one HCl molecule on free-standing monolayer h-BN with a triangular 16-atom hole (ten B and six N) whose 12 rim atoms are replaced by O, the relaxed defect's two sides differ, and one is called the upper, at the transition state for passing through | r²SCAN+rVV10 | height of its centre of mass above the sheet's mid-plane: -0.16 Å | lateral COM distance from the defect centre: 0.68 Å | acute angle between the line from the molecule's Cl to its H and the sheet's normal: 87 degrees | q_Bader(molecule): -0.01 e | d_min(H_mol–O_sheet): 2.04 Å | intramolecular Cl-H bond length: 1.287 Å